Calculated properties

orthorhombic Sc3IrB7 in #63 | r2SCAN meta-GGA | density 5.97 g/cm³ | energy above competing phases 51 meV/atom | cohesive energy 6.49 eV/atom | states at Fermi level 0.22 per eV per atom
Bi2SnTe4 in R-3m | strained cells' levels (r²SCAN, without spin-orbit coupling) | electrons' deformation potential 3.5 eV
monoclinic Pd2AsSe in #14 | r²SCAN with the coupling to phonons | Sommerfeld coefficient γ in r2SCAN 7.63 mJ/(mol K²)
orthorhombic ordered Sc0.5Al0.5N in #26 | Boltzmann equation in the hybrid HSE06 | share of the lattice thermal conductivity that is tunnelling between modes at 300 K by the Boltzmann equation in HSE06 0.00 % | ratio of the best direction's lattice thermal conductivity to the worst's at 300 K by the Boltzmann equation in HSE06 1.53 | lattice thermal conductivity in its worst direction at 300 K by the Boltzmann equation in HSE06 40.25 W/(m K) | mean width of the phonons, as a share of their frequency, at 300 K by the Boltzmann equation in HSE06 0.60 % | mean lattice thermal conductivity in HSE06 at 300 K 53.5 W/(m K)
Sc3GaO6 in R-3, no spin | r2SCAN meta-GGA | shear modulus 85.7 GPa | Young's modulus 223 GPa
hexagonal Hf3Ti2Al3 in #193 | r²SCAN, with independent particles | film's extinction coefficient k at 365 nm 2.31 | film's refractive index n at 365 nm 2.18
tetragonal BeGeP2 in #122 | HSE06+D3 | calculated band gap 1.51 eV
cubic CsRh4Sb12 in #204 | r2SCAN meta-GGA | root-mean-square Fermi velocity 2.46 10⁵ m/s | plasma frequency along a 1.69 eV | plasma frequency along b 1.69 eV | plasma frequency along c 1.69 eV
Sr3GaP3 in Cmce | HSE06 hybrid DFT | calculated band gap 1.38 eV
tetragonal Mn5B3 in #140 | r²SCAN, for the best-conducting or the mean polarisation (remark: above a zero of ε1 at 0.62 eV that is too damped to count) | energy of the lowest plasmon for the best-conducting or the mean polarisation 23.62 eV
orthorhombic CdGaSbS in #29, (100) face | r2SCAN meta-GGA | surface energy 0.40 J/m²
orthorhombic Y7Pt2Se2 in #44 | r²SCAN+rVV10 | free path beyond which half of the heat is carried at 300 K by the Boltzmann equation in r2SCAN 22.0 nm | share of the heat-carrying phonons' scattering that is by four-phonon collisions at 300 K by the Boltzmann equation in r2SCAN 6.3 %
Sr2BiVO6 in Cmc21 | r²SCAN+U | energy of formation -2.67 eV per atom
SrCu2O2 in I41/amd | r²SCAN+rVV10 with independent particles and HSE06's gap, at long wavelengths | long-wave birefringence by independent particles 0.057 | long-wave refractive index by independent particles 2.24
orthorhombic CrTiO3(OH) in #26 | r²SCAN+U, with HSE06's ε∞ | static permittivity 21.5
monoclinic Fe4Ti2O9 in #9 | r²SCAN+U with the gap of HSE06, with independent particles | film's extinction coefficient k at 248 nm 1.06 | film's refractive index n at 248 nm 2.52
CuMg30MnO32 in P4/mmm | r²SCAN+U | volume 9.3 Å³ per atom
SrGa4Se7 in Pmn21 | HSE06 hybrid DFT | complexity factor of the electrons in HSE06 0.9 | electron mass in HSE06, in the lightest direction 0.19 mₑ | electron mass in HSE06, in the heaviest direction 0.38 mₑ | least vertical distance from the electrons' band to the next, near its edge, in HSE06 0.03 eV | assured complexity factor of the electrons in HSE06 0.9 | assured density-of-states mass of the electrons in HSE06 0.25 mₑ
cubic Sr3WO6 in #225 | r2SCAN meta-GGA | volume 15.3 Å³ per atom
orthorhombic KGe3As3 in #62 | r²SCAN+rVV10 | lattice thermal conductivity in its best direction at 300 K by the Boltzmann equation in r2SCAN 5.53 W/(m K)
tetragonal Ba2PdGa7 in #115 | Meep, on r²SCAN | wire-grid extinction ratio at 193 nm 9.1 dB | wire-grid transmittance at 193 nm 26 %
BaLaMgRuO6 in I-4 | r²SCAN with the gap of HSE06, with independent particles | film's extinction coefficient k at 365 nm 0.34 | film's refractive index n at 365 nm 2.37
tetragonal TiTaN in #129, spin-orbit: if heavy | the Boltzmann equation for a metal (r²SCAN, scaled by Ziman's formula, with PBEsol's spin-orbit correction) | phonon-limited resistivity at 77 K by Ziman's formula in r2SCAN, with any correction for spin-orbit coupling 4.72 μΩ cm
Cs3(CO3)F in R-3c | r2SCAN meta-GGA | density 4.39 g/cm³ | energy above competing phases 12 meV/atom | cohesive energy 4.50 eV/atom